Simulation summary

Formula; Space group; Case; Method; Remark; Result
single Re adatom on α-cristobalite SiO2(101) with 2.4 OSiMe3 and 2.4 OH per nm²; -; unreacted with the surface; GGA-PBEsol; "the same calculation in r2SCAN+rVV10 missed its lab check; an atom lies within the surface; rests on an intact structure that is metastable against reacting with the surface"; Eb = E_slab + E_atom − E_slab+atom 0.25 eV
bare θ-TaN(0001), ending in Ta; -; "C atom (in C4H12NSi; bonded to 3 H and N; one of 2 alike) of reacted SiMe3(NMe2) (split into C4H12NSi (on Ta), CH2 (on Ta) and H (on Ta)), coverage 1.12 per nm²"; PBEsol ΔSCF on r²SCAN+rVV10 geometries; "its lab check passed, but had no case like this; the surface is metastable, as it has a lower form; other products may be lower"; C 1s binding energy (referenced to the Fermi level, calibrated to one measured line) 285.57 eV
amorphous ternary oxide containing gallium and zinc in a mole ratio of 2 to 1; -; "O atom (bonded to 2 Ga and 1 Zn; 2.60 Å from the defect) at an O vacancy holding one H (charge -1; as H on metal; the missing O was bonded to 3 Ga; nearest metals Ga at 1.2 Å, Ga at 1.8 Å, Ga at 2.8 Å, Ga at 2.9 Å and Zn at 3.5 Å)"; LAK on r²SCAN geometries; "such values missed their lab check; a learned potential made the glass; metals trap two of the electrons"; ¹⁷O C_Q 5.57 MHz
Si(100)(2×1) with 0.5 ML OH and 0.5 ML H paired on each dimer, with OH confined to one side of the row; -; "Mo atom (in C12H31MoN4; bonded to 4 N, and to O of the surface) of reacted Mo(NtBu)2(NMe2)2 (turned into C12H31MoN4 (with H from the slab, on O)), θ = 0.42 nm⁻²"; HSE06 ΔSCF on r²SCAN+rVV10 geometries; "its lab check passed, but had no case like this; the surface is metastable, as it has a lower form; its calibration, in a metal, may not carry over; other products may be lower; less sure, as electrons probably drifted into a level that the hole pulls down; less sure for a transition metal in a compound"; Mo 3d5/2 binding energy (referenced to the vacuum level of the adsorbate-free surface, calibrated to one measured line) 235.64 eV
Hf₀.₅Zr₀.₅O₂ (polar orthorhombic, No. 29) doped with La and P on 6.25% and 6.25% of the cation sites respectively; -; zero stress, single Hf₁₄Zr₁₄La₂P₂O₆₄ SQS cell, homogeneous polarization switching with polar and spacer layers interchanged; r²SCAN+rVV10; "not checked against measurements; the polar phase is strongly distorted; a more distorted form of the stress-free polar phase is lower"; "polarization switching barrier 30.1 meV per formula unit; relative energy of the reversed state (initial state = 0, dopants not redistributed) 12.0 meV per formula unit; c-axis spontaneous polarization, half the polarization change on switching 42.7 μC cm⁻²"
short-circuited TaC(111)/Pca2_1-Hf₀.₅Zr₀.₅O₂(001)/TaC(111) heterostructure with each electrode terminated by its Ta plane; -; 8 cation planes thick, ordered alloy, rock-salt TaC strained to fit the film, abrupt single-domain model, polarization counted from cubic fluorite, polarized from bottom to top, with one O moved from the film's outermost layer into the electrode at the bottom interface, one per 79 Å², neutral cell, planes counted from the interface that the polarization points away from; r²SCAN+rVV10; not checked against measurements; "local cation–anion polar displacement normal to the interface at cation plane 2 0.29 angstrom; local cation–anion polar displacement normal to the interface at cation plane 3 0.31 angstrom; local cation–anion polar displacement normal to the interface at cation plane 4 0.31 angstrom; local cation–anion polar displacement normal to the interface at cation plane 5 0.31 angstrom; local cation–anion polar displacement normal to the interface at cation plane 6 0.32 angstrom; local cation–anion polar displacement normal to the interface at cation plane 7 0.31 angstrom"
dissociation of [Au(C₃H₃O₄)(OH)]⁻ into [Au(C₃H₂O₄)(OH)]²⁻ and H⁺ in water; -; ligand, in any protonation state: malonate; r²SCAN-D4/SMD//B3LYP-D4 with 12 explicit outer waters; "the same calculation in ωB97M-V/SMD missed its lab check; the method's mean absolute error on like measurements is 2.6 log units"; acid dissociation exponent at 25 °C 1.2
hydroxylated monoclinic ZrO2(-111), with 4.5 bridging OH per nm²; -; "C atom (bonded to 3 H and Ga; C-Ga 1.98 Å) of intact adsorbed GaMe3, coverage 0.75 per nm²"; PBEsol ΔSCF on r²SCAN+rVV10 geometries; "its lab check passed, but had no case like this; a bond of the surface opens"; C 1s binding energy (referenced to the vacuum level of the adsorbate-free surface, calibrated to one measured line) 287.94 eV
monoclinic HfO2; P21/c; Sn on Hf's site next to interstitial Cu, charge +2, spin 1/2, about C1 symmetry, nucleus: Hf with 7 O at 2.05 to 2.21 Å, 2.96 Å from the atom with the most spin; HSE; "hardly checked against measurements for such a metal; the isotropic part lacks core polarization"; "hafnium-177 hyperfine interaction tensor eigenvalue closest to zero -3.42 MHz; ¹⁷⁷Hf A-tensor eigenvalue of intermediate magnitude -3.74 MHz; hafnium-177 hyperfine interaction tensor eigenvalue farthest from zero -3.89 MHz"
amorphous As2Se3; -; one HF molecule, at one cell's bottleneck, centred 2.19 Å from the nearest atom of the undisturbed glass, closest contact H to Se 2.60 Å; r²SCAN on r²SCAN+rVV10 geometries; "not checked against measurements; a learned potential made the glass; the gas only turns or shifts at the saddle; a lower path may be missing"; "bottleneck energy of the easiest permeation path through the glass, relative to the permeant in vacuum 0.18 eV; energy barrier for diffusion along the easiest path through the glass (highest point minus lowest-energy site) 0.58 eV"
Pca2₁ HfO₂ with 6.25% Sc on cation sites, compensated by vacancies on 1.56% of O sites; -; biaxially strained (+2%) (001) film, single Hf₃₀Sc₂O₆₃ SQS, coherent polarization reversal by exchange of the polar and nonpolar spacer layers; r²SCAN; not checked against measurements; "polarization switching barrier 12.5 meV per formula unit; relative energy of the reversed state (initial state = 0, dopants not redistributed) 5.4 meV per formula unit; c-axis spontaneous polarization, half the polarization change on switching 40.4 μC cm⁻²"
rutile titanium dioxide; P4₂/mnm; Mn on the Ti site, charge -2, spin 5/2, about D2h symmetry, nucleus: Ti with 6 O at 1.87 to 1.99 Å, 3.56 Å from the atom with the most spin, mean of 4 alike; DD-PBE0 on HSE06 geometries; not checked against measurements; quadrupole coupling constant eQV_zz/h for titanium-47 -26.3 MHz
atomic S on the Al-terminated NiAl(100) surface; -; 1.5 S atoms/nm², most stable site; rev-vdW-DF2; -; "maximum displacement of the host atoms 0.25 angstrom; host-lattice strain energy 0.10 eV"
Ti-terminated C49 TiSi2(010) / 7 atomic planes of Ta-terminated rock-salt TaN(111) / Ti-terminated C49 TiSi2(010) junction; -; bottom/middle/top, surface cell ratio 8:12:8, ε_max = 2.9%, in-plane rotation of close-packed rows between adjacent crystals 11° (lower interface), 11° (upper interface); GGA-PBEsol; "the same calculation in r2SCAN missed its lab check; an idealized interface"; Wa, TaN/overlying TiSi₂ interface 4.34 J/m2
amorphous In-Ga-Zn oxide (In:Ga:Zn = 2:1:2); -; "In atom (neighbours O at 2.03, 2.06, 2.11, 2.24 and 2.46 Å; nearest metal Zn at 3.08 Å), defect-free, quenched sample 6"; HSE06 ΔSCF on r²SCAN geometries; "not checked against measurements; a learned potential made the glass"; ΔEB(In 3d) with respect to the pristine-film In average 0.23 eV
layer of N adatoms on Si-terminated TaSi₂(101̄2); -; N coverage of 4.9 atoms/nm²; r²SCAN+rVV10 on rescaled rev-vdW-DF2 geometries; the same calculation in rev-vdW-DF2 missed its lab check on pure metals; mean adsorption energy per N atom, N taken from gaseous NH₃ minus 3/2 H₂, negative if exothermic -0.19 eV